Calculated properties

crystal & symmetry & case & functional & remark & result & measured \\
\hline
Y$_3$PtGa$_3$ & No. 2 & Pt$_\text{Ga}^{0}$ (next to 1 Ga and 3 Pt), 28-atom simulation cell & HSE06 hybrid DFT & - & density of electronic states g(E) within roughly 0.4 eV on either side of the Fermi level 0.478 states/eV per atom & - \\
BaPd$_4$BiP$_2$ & No. 123 & Vac$_\text{Pd}^{0}$, 32-atom simulation cell & rMS-RPBEl & - & density of electronic states g(E) within roughly 0.4 eV on either side of the Fermi level 0.542 states/eV per atom & - \\
Hf2CoCu3Al2 & P3m1 & neutral Cu vacancy (next to 3 Al, 1 Co, 3 Cu and 4 Hf), 32-atom cell & r2SCAN meta-GGA & - & density of electronic states g(E) within roughly 0.4 eV on either side of the Fermi level 0.516 states/eV per atom & - \\
VCr$_4$Al & No. 216 & neutral vanadium antisite on the chromium site, 24-atom simulation cell & MS0 & - & density of electronic states g(E) within roughly 0.4 eV on either side of the Fermi level 0.619 states/eV per atom & - \\
Sc2PtSn & P21/m & - & HSE12s & doubtful: the average over energy may be far from the value at the Fermi level itself, and can even change the other way & density of electronic states g(E) within roughly 0.4 eV on either side of the Fermi level 0.230 states/eV per atom & - \\
Sc$_2$CoAl$_8$ & No. 123 & C$_\text{i}^{0}$, 33-atom simulation cell & MS1 & - & density of electronic states g(E) within roughly 0.4 eV on either side of the Fermi level 0.298 states/eV per atom & - \\
HfZr3Bi4 & Pmmn & Na substituting for Hf, 1 in 4 & HSE06 hybrid DFT & - & density of electronic states g(E) within roughly 0.4 eV on either side of the Fermi level 0.459 states/eV per atom & - \\
BaAgSi & No. 198 & Ca$_\text{Ba}$, 1 out of 8 & OFR2 & - & density of electronic states g(E) within roughly 0.4 eV on either side of the Fermi level 0.510 states/eV per atom & - \\
Ta$_5$Ti$_2$C$_7$ & No. 166 & - & GAM & - & density of electronic states g(E) within roughly 0.4 eV on either side of the Fermi level 0.306 states/eV per atom & - \\
Ti$_5$AlSn$_2$ & No. 140 & - & DFT-LDA & - & density of electronic states g(E) within roughly 0.4 eV on either side of the Fermi level 1.184 states/eV per atom & - \\
B2 MnPd & No. 221 & - & DFT (PBEsol) & - & density of electronic states g(E) within roughly 0.4 eV on either side of the Fermi level 0.644 states/eV per atom; largest local magnetic moment (spin contribution) 3.845 μB & MnPd (CuAuI type, P4/mmm): ordered moment 4.4 μB (for Mn, 298 K, neutron diffraction) \\
Sn$_3$SiGe$_4$ & No. 38 & Ge$_\text{Si}^{0}$, 32-atom simulation cell & HSE06 hybrid DFT & - & density of electronic states g(E) within roughly 0.4 eV on either side of the Fermi level 0.045 states/eV per atom & - \\
Mg$_2$Ga & No. 157 & - & rVV10 & - & density of electronic states g(E) within roughly 0.4 eV on either side of the Fermi level 0.350 states/eV per atom & - \\
L12 Pt3Ag & Pm-3m & Ga substituting for Pt, 16.7% Ga & DFT-LDA & - & density of electronic states g(E) within roughly 0.4 eV on either side of the Fermi level 0.544 states/eV per atom & - \\
La$_4$SnSb$_2$ & No. 122 & Ge$_\text{Sn}$, 1 out of 4 & r2SCAN meta-GGA & - & density of electronic states g(E) within roughly 0.4 eV on either side of the Fermi level 0.860 states/eV per atom & - \\
NbTi2SnS8 & C2 & In substituting for Ti (site 1 of 2), 1 in 8 & v2-sregTM & - & density of electronic states g(E) within roughly 0.4 eV on either side of the Fermi level 0.274 states/eV per atom & - \\